Simulation summary

PdAuIn2 (P4/mmm), on the lattice of PdNiIn2
functional: MGGAC
computed band gap: 0.00 eV

TiMg2 (P6/mmm)
functional: DFT-PBEsol
single-crystal elastic constant C13: 25.40 GPa
single-crystal elastic constant C33: 118.8 GPa
single-crystal elastic constant C44: 18.95 GPa
ħω_p (directional average): 3.424 eV
free-carrier plasma energy in the ab plane: 2.883 eV
Drude ħω_p (c-axis component): 4.305 eV

Ba2SnGe (Amm2), +2.25% biaxial strain in the (001) plane, other dimensions held
functional: DFT-PBEsol
density of states N(E) averaged over approximately EF ± 0.2 eV: 0.378 states/eV per atom
Fermi velocity averaged over the Fermi surface: 3.040 10⁵ m/s
strain energy: 7.986 meV/atom
average in-plane normal stress (+ tensile, − compressive): 1.598 GPa

MgCdZn3Se5 (R3m), cell parameters taken from MgCdZn3S5
functional: DFT-HSE06
computed minimum direct energy gap: 2.488 eV

Cs2K2Cd4AsP3 (Cm), under 1 GPa
functional: CHGNet 0.3.0 (machine-learned potential)
atomic volume: 30.5 Å³ per atom

CdBeSSe (P-4m2)
functional: r2SCAN+D4
mean clamped-ion dielectric constant: 5.752
static refractive index n(0) averaged over directions: 2.398
optical anisotropy Δn (ne − no): 0.075

L21 Cu2ZnAl (Fm-3m)
functional: DFT (LDA)
atomic volume: 12.2 Å³ per atom

L12 PtNi3 (Pm-3m), +1% biaxial strain in the (001) plane
functional: DFT-PBEsol
min. optical phonon freq. at Γ (imag. as negative): 153.7 cm-1